Simulation summary

1. Cs<sub>2</sub>Pd(SeO<sub>3</sub>)<sub>2</sub> [C2/m]: r2SCAN with spin–orbit coupling hole-band spin splitting 0.00 meV, spin-splitting parameter α of the valence band 0.00 eV Å, CB spin splitting 0.00 meV, conduction-band spin-splitting coefficient α 0.00 eV Å
2. GaIrSe<sub>3</sub> [Pnma]: r2SCAN with spin–orbit coupling hole-band spin splitting 0.00 meV, spin-splitting parameter α of the valence band 0.00 eV Å, CB spin splitting 0.00 meV, conduction-band spin-splitting coefficient α 0.00 eV Å
3. K6HgSe4 [P63mc]: r2SCAN with spin–orbit coupling hole-band spin splitting 13 meV, spin-splitting parameter α of the valence band 0.13 eV Å, CB spin splitting 0.00 meV
4. K2BaCeF8 [I-4m2]: r2SCAN with spin–orbit coupling hole-band spin splitting 0.00 meV, CB spin splitting 0.00 meV